compound  symmetry  method  result
double perovskite TaAlCa2O6  -  HSE06  calculated direct gap Eg^dir 5.97 eV; calculated Eg (with SOC) 5.80 eV
SrSbO2Cl  Cmcm, no. 63  DD-r2SCANH with spin-orbit coupling  calculated Eg 5.3 eV
W7Nb  Im-3m, no. 229  r²SCAN  enthalpy of formation 0.0 eV/atom
Pt7Ru  Fm-3m, no. 225  LDA  enthalpy of formation 0.0 eV/atom